Compound, System, Theory, Remark, Result
"polar orthorhombic (Pca2_1) ZrO2, Si on 3.12% of cation sites, uncompensated O vacancies on 3.12% of O sites", "zero external stress, one Zr31SiO62 SQS supercell, one domain, index 1 for the long axis and 3 for the polar axis, pointing along P relative to fluorite", DFT (PBEsol), not checked against measurements, piezoelectric coefficient e33 -1.92 C m⁻²; piezoelectric coefficient e31 -1.25 C m⁻²; piezoelectric coefficient e32 -1.46 C m⁻²; piezoelectric coefficient e15 -0.20 C m⁻²; piezoelectric coefficient e24 0.85 C m⁻²
w-GaN:Sc with Sc at 50% of cation sites, "film orientation (0001), -2% biaxial strain, single quasi-random Ga24Sc24N48 supercell, mono-domain", r2SCAN+rVV10, not checked against measurements, "piezoelectric coefficient e33 1.79 C m⁻²; piezoelectric coefficient e31 -0.64 C m⁻²; piezoelectric coefficient e15 -0.31 C m⁻²; thin-film piezoelectric stress constant e31,f (clamped) -1.84 C m⁻²"
Mg/Ti co-substituted wurtzite Al0.67Sc0.33N with cation-site fractions of 2.08% Mg and 2.08% Ti, "zero pressure, one Al30Sc16TiMgN48 SQS, single-domain state", HSE06 hybrid DFT, not checked against measurements, "piezoelectric coefficient e33 2.64 C m⁻²; piezoelectric coefficient e31 -0.70 C m⁻²; piezoelectric coefficient e15 -0.22 C m⁻²; thin-film piezoelectric stress constant e31,f (clamped) -2.50 C m⁻²"
HfO2 (polar orthorhombic Pca2₁) doped with Y on 6.25% of the cation sublattice and charge-balanced by vacancies on 1.56% of O sites, "(001) layer strained biaxially by -1%, random alloy modelled by a single Hf30Y2O63 SQS, no domain walls, long axis as 1 and polarization direction as 3, fluorite taken as the nonpolar reference", r2SCAN meta-GGA, not checked against measurements, piezoelectric coefficient e33 -0.93 C m⁻²; piezoelectric coefficient e31 -1.13 C m⁻²; piezoelectric coefficient e32 -1.34 C m⁻²; piezoelectric coefficient e15 -0.13 C m⁻²; piezoelectric coefficient e24 0.67 C m⁻²
Hf0.5Zr0.5O2 (polar orthorhombic Pca2₁) doped with Sc on 6.25% of the cation sublattice and charge-balanced by vacancies on 1.56% of O sites, "(001) layer strained biaxially by -2%, random alloy modelled by a single Hf15Zr15Sc2O63 SQS, no domain walls, long axis as 1 and polarization direction as 3, fluorite taken as the nonpolar reference", DFT (PBEsol), not checked against measurements; functionals disagree widely, piezoelectric coefficient e33 -0.64 C m⁻²
charge-compensated Y/Ce co-doped polar orthorhombic Hf0.5Zr0.5O2 (Pca2_1) with Y on 12.5% and Ce on 6.25% of cation sites and vacancies on 3.12% of O sites, "zero external stress, one Hf13Zr13Y4Ce2O62 SQS supercell, one domain, index 1 for the long axis and 3 for the polar axis, pointing along P relative to fluorite", HSE06 hybrid DFT, not checked against measurements; the polar phase is strongly distorted; a more distorted form of the stress-free polar phase is lower; functionals disagree widely, piezoelectric coefficient e33 -0.22 C m⁻²
"wurtzite AlN alloyed with In at 8.33% of cation sites, where In-containing and In-free basal cation planes alternate", unstrained single-domain Al44In4N48 supercell, HSE06 hybrid DFT, not checked against measurements, "piezoelectric coefficient e33 1.44 C m⁻²; piezoelectric coefficient e31 -0.59 C m⁻²; piezoelectric coefficient e15 -0.34 C m⁻²; thin-film piezoelectric stress constant e31,f (clamped) -1.01 C m⁻²"
wurtzite AlN with Ga on 66.7% of the cation sites, "stress-free, one quasi-random Ga32Al16N48 cell, single domain", r2SCAN+rVV10, not checked against measurements, "piezoelectric coefficient e33 0.97 C m⁻²; piezoelectric coefficient e31 -0.49 C m⁻²; piezoelectric coefficient e15 -0.33 C m⁻²; thin-film piezoelectric stress constant e31,f (clamped) -0.73 C m⁻²"
wurtzite GaN doped with Zn on 12.5% of cation sites and charge-compensated by vacancies on 4.17% of the N sites, "zero pressure, one Ga42Zn6N46 SQS, single-domain state", r2SCAN+rVV10, not checked against measurements, "piezoelectric coefficient e33 0.80 C m⁻²; piezoelectric coefficient e31 -0.45 C m⁻²; piezoelectric coefficient e15 -0.31 C m⁻²; thin-film piezoelectric stress constant e31,f (clamped) -0.66 C m⁻²"
Ce-doped polar orthorhombic HfO2 (Pca2₁) with Ce on 6.25% of cation sites, "zero external stress, one Hf30Ce2O64 SQS supercell, one domain, index 1 for the long axis and 3 for the polar axis, pointing along P relative to fluorite", DFT (PBEsol), not checked against measurements, piezoelectric coefficient e33 -1.42 C m⁻²; piezoelectric coefficient e31 -1.50 C m⁻²; piezoelectric coefficient e32 -1.41 C m⁻²; piezoelectric coefficient e15 -0.19 C m⁻²; piezoelectric coefficient e24 0.68 C m⁻²
Ca/Hf co-substituted wurtzite GaN with cation-site fractions of 8.33% Ca and 8.33% Hf, "film orientation (0001), -2% biaxial strain, single quasi-random Ga40Ca4Hf4N48 supercell, mono-domain", r2SCAN+rVV10, not checked against measurements, "piezoelectric coefficient e33 0.74 C m⁻²; piezoelectric coefficient e31 -0.60 C m⁻²; piezoelectric coefficient e15 -0.45 C m⁻²; thin-film piezoelectric stress constant e31,f (clamped) -0.86 C m⁻²"
wurtzite AlN co-doped with Ca on 4.17% of cation sites and O on 4.17% of anion sites, "zero pressure, one Al46Ca2N46O2 SQS, single-domain state", r2SCAN+rVV10, not checked against measurements, "piezoelectric coefficient e33 1.60 C m⁻²; piezoelectric coefficient e31 -0.62 C m⁻²; piezoelectric coefficient e15 -0.34 C m⁻²; thin-film piezoelectric stress constant e31,f (clamped) -1.13 C m⁻²"
Hf0.5Zr0.5O2 (polar orthorhombic Pca2₁) doped with Sr on 3.12% of the cation sublattice and charge-balanced by vacancies on 1.56% of O sites, "(111) layer strained biaxially by -3%, random alloy modelled by a single Zr16Hf15SrO63 SQS, no domain walls, long axis as 1 and polarization direction as 3, fluorite taken as the nonpolar reference", DFT (PBEsol), not checked against measurements, piezoelectric coefficient e33 -2.50 C m⁻²; piezoelectric coefficient e31 -1.07 C m⁻²; piezoelectric coefficient e32 -2.16 C m⁻²; piezoelectric coefficient e15 -0.12 C m⁻²; piezoelectric coefficient e24 0.76 C m⁻²
wurtzite Ga0.75Sc0.25N with Gd on 2.08% of the cation sites, "stress-free, one quasi-random Ga35Sc12GdN48 cell, single domain", DFT-LDA, not checked against measurements, "piezoelectric coefficient e33 1.65 C m⁻²; piezoelectric coefficient e31 -0.55 C m⁻²; piezoelectric coefficient e15 -0.31 C m⁻²; thin-film piezoelectric stress constant e31,f (clamped) -1.35 C m⁻²"
Be/Zr co-substituted wurtzite AlN with cation-site fractions of 8.33% Be and 8.33% Zr, "zero pressure, one Al40Be4Zr4N48 SQS, single-domain state", r2SCAN meta-GGA, not checked against measurements, "piezoelectric coefficient e33 1.79 C m⁻²; piezoelectric coefficient e31 -0.63 C m⁻²; piezoelectric coefficient e15 -0.27 C m⁻²; thin-film piezoelectric stress constant e31,f (clamped) -1.31 C m⁻²"
ZrO2 (polar orthorhombic Pca2₁) doped with Sr on 3.12% of the cation sublattice and charge-balanced by vacancies on 1.56% of O sites, "(111) layer strained biaxially by +1%, random alloy modelled by a single Zr31SrO63 SQS, no domain walls, long axis as 1 and polarization direction as 3, fluorite taken as the nonpolar reference", r2SCAN+rVV10, not checked against measurements, piezoelectric coefficient e33 -1.46 C m⁻²; piezoelectric coefficient e31 -1.75 C m⁻²; piezoelectric coefficient e32 -1.98 C m⁻²; piezoelectric coefficient e15 -0.31 C m⁻²; piezoelectric coefficient e24 0.65 C m⁻²